Computed values

Ba2 La1 O6 V1 (space group Cmc21); r²SCAN; hydrostatic piezoelectric coefficient 6.2 pC/N; least principal strain coefficient in a field along the polar axis 0.9 pC/N; largest piezoelectric shear coefficient 2.8 pC/N; largest coupling of a shear thickness vibration 0.1 %
B1 Li1 O2 (space group Pca21); r²SCAN; hydrostatic piezoelectric coefficient 1.5 pC/N; least principal strain coefficient in a field along the polar axis -3.0 pC/N; largest piezoelectric shear coefficient 7.4 pC/N; largest coupling of a shear thickness vibration 4.5 %
Li3SbS4 (space group Pmn21); r²SCAN; hydrostatic piezoelectric coefficient 0.8 pC/N; least principal strain coefficient in a field along the polar axis -4.2 pC/N; largest piezoelectric shear coefficient 10.7 pC/N; largest coupling of a shear thickness vibration 3.3 %
Ge1 O8 Zr3 (space group I-42m); r²SCAN; hydrostatic piezoelectric coefficient 0.0 pC/N; largest piezoelectric shear coefficient 78.9 pC/N; largest coupling of a shear thickness vibration 42.8 %
Ca1 F1 H1 (space group F-43m); r²SCAN; hydrostatic piezoelectric coefficient 0.0 pC/N; largest piezoelectric shear coefficient 3.7 pC/N; largest coupling of a shear thickness vibration 0.7 %
Ca2CdAs2 (space group Cmc21); r2SCAN+rVV10; hydrostatic piezoelectric coefficient 11.1 pC/N; least principal strain coefficient in a field along the polar axis -16.6 pC/N; largest piezoelectric shear coefficient 36.1 pC/N; largest coupling of a shear thickness vibration 13.5 %
I2 Mg1 O6 (space group P21); r²SCAN; hydrostatic piezoelectric coefficient 37.5 pC/N; largest piezoelectric shear coefficient 38.7 pC/N; largest coupling of a shear thickness vibration 29.3 %
Cd1 K2 S4 Sn1 (space group Pc); r²SCAN; hydrostatic piezoelectric coefficient 14.3 pC/N; largest piezoelectric shear coefficient 37.5 pC/N; largest coupling of a shear thickness vibration 9.8 %
Sr2BiVO6 (space group Cmc21); r²SCAN; hydrostatic piezoelectric coefficient 4.8 pC/N; least principal strain coefficient in a field along the polar axis 0.1 pC/N; largest piezoelectric shear coefficient 6.0 pC/N; largest coupling of a shear thickness vibration 1.1 %
Al1 Cl4 Li1 (space group I-4); r2SCAN+rVV10; hydrostatic piezoelectric coefficient 0.0 pC/N; largest piezoelectric shear coefficient 28.4 pC/N; largest coupling of a shear thickness vibration 5.4 %
Ge1 Hf3 O8 (space group P2); r²SCAN; hydrostatic piezoelectric coefficient 3.2 pC/N; least principal strain coefficient in a field along the polar axis -0.3 pC/N; largest piezoelectric shear coefficient 67.4 pC/N; largest coupling of a shear thickness vibration 34.4 %
Na2ZnGeO4 (space group Pc); r²SCAN; hydrostatic piezoelectric coefficient 3.9 pC/N; largest piezoelectric shear coefficient 26.0 pC/N; largest coupling of a shear thickness vibration 22.8 %
Li3 O4 V1 (space group P-43m); r²SCAN; hydrostatic piezoelectric coefficient 0.0 pC/N; largest piezoelectric shear coefficient 6.7 pC/N; largest coupling of a shear thickness vibration 3.9 %
B3 Dy3 Li2 O10 (space group P1); r²SCAN; hydrostatic piezoelectric coefficient 5.2 pC/N; largest piezoelectric shear coefficient 19.4 pC/N; largest coupling of a shear thickness vibration 7.8 %
BaNbSbO6 (space group Pc); r²SCAN; hydrostatic piezoelectric coefficient 20.7 pC/N; largest piezoelectric shear coefficient 45.8 pC/N; largest coupling of a shear thickness vibration 12.8 %
RbVB2O6 (space group Cc); r²SCAN; hydrostatic piezoelectric coefficient 11.1 pC/N; largest piezoelectric shear coefficient 22.8 pC/N; largest coupling of a shear thickness vibration 8.2 %
Ge1 Li2 O4 Sr1 (space group I-42m); r²SCAN; hydrostatic piezoelectric coefficient 0.0 pC/N; largest piezoelectric shear coefficient 17.3 pC/N; largest coupling of a shear thickness vibration 10.9 %
Ca1 F3 In1 (space group R3m); r²SCAN; hydrostatic piezoelectric coefficient 27.3 pC/N; least principal strain coefficient in a field along the polar axis -14.3 pC/N; largest piezoelectric shear coefficient 61.1 pC/N; largest coupling of a shear thickness vibration 31.5 %
NaGaO2 (space group I-42d); r²SCAN; hydrostatic piezoelectric coefficient 0.0 pC/N; largest piezoelectric shear coefficient 69.1 pC/N; largest coupling of a shear thickness vibration 29.7 %
Br4 Li2 Mg1 (space group Pmn21); r²SCAN; hydrostatic piezoelectric coefficient 0.9 pC/N; least principal strain coefficient in a field along the polar axis -10.3 pC/N; largest piezoelectric shear coefficient 23.8 pC/N; largest coupling of a shear thickness vibration 8.5 %
B1 Ba1 Nd1 O4 (space group R32); r²SCAN; hydrostatic piezoelectric coefficient 0.0 pC/N; largest piezoelectric shear coefficient 33.7 pC/N; largest coupling of a shear thickness vibration 17.6 %
As1 Na3 S3 (space group P213); r²SCAN; hydrostatic piezoelectric coefficient 0.0 pC/N; largest piezoelectric shear coefficient 6.3 pC/N; largest coupling of a shear thickness vibration 0.7 %
In1 P1 S4 (space group Pc); r2SCAN+rVV10; hydrostatic piezoelectric coefficient 1.0 pC/N; largest piezoelectric shear coefficient 20.3 pC/N; largest coupling of a shear thickness vibration 5.9 %
ordered NaGa0.5Al0.5SiO4 (space group P-4); r²SCAN; hydrostatic piezoelectric coefficient 0.0 pC/N; largest piezoelectric shear coefficient 33.0 pC/N; largest coupling of a shear thickness vibration 19.3 %
S4 Si1 Sr2 (space group P21); r²SCAN; hydrostatic piezoelectric coefficient 26.6 pC/N; least principal strain coefficient in a field along the polar axis -11.3 pC/N; largest piezoelectric shear coefficient 43.6 pC/N; largest coupling of a shear thickness vibration 16.3 %
ordered Sr1.5Ca0.5SiS4 (space group P1); r²SCAN; hydrostatic piezoelectric coefficient 14.2 pC/N; largest piezoelectric shear coefficient 26.1 pC/N; largest coupling of a shear thickness vibration 9.2 %
Ba1 F7 Li5 (space group P31c); r²SCAN; hydrostatic piezoelectric coefficient 0.4 pC/N; least principal strain coefficient in a field along the polar axis -7.5 pC/N; largest piezoelectric shear coefficient 25.9 pC/N; largest coupling of a shear thickness vibration 12.6 %
Li2 O6 Re1 Y1 (space group R3); r²SCAN; hydrostatic piezoelectric coefficient 1.5 pC/N; least principal strain coefficient in a field along the polar axis -1.7 pC/N; largest piezoelectric shear coefficient 11.8 pC/N; largest coupling of a shear thickness vibration 5.6 %
AlO(OH) (space group Pmn21); r²SCAN; hydrostatic piezoelectric coefficient 7.0 pC/N; least principal strain coefficient in a field along the polar axis -2.1 pC/N; largest piezoelectric shear coefficient 6.6 pC/N; largest coupling of a shear thickness vibration 7.4 %